Simulation summary

The O–vacancy complex in Al [#225] (vacancies in thermal equilibrium, H2O and H2 partial pressures of 1 bar each, neglecting compound formation) was studied in PBEsol on rescaled r²SCAN geometries (remark: not checked against measurements; beyond the dilute limit, so only a formal value), where its log10 of the solubility in O atoms per host atom (100 °C) equals 3.3, its log10 of the solubility in O atoms per host atom (400 °C) equals 1.3 and its log10 of the solubility in O atoms per host atom (800 °C) equals 0.5.